When Σ3 (111)[1-10] symmetric tilt grain boundary of CsCl-structured NiAl with substitutional Ag on Ni sites (7.04 solute atoms/nm²) is calculated with r²SCAN, the d_min(Ag-Ni) is 2.55 Å, the d_min(Ag-Al) is 2.59 Å, the q_Bader(Ag solute) is -1.35 e and the dilation normal to the GB plane relative to the clean GB is 0.57 Å.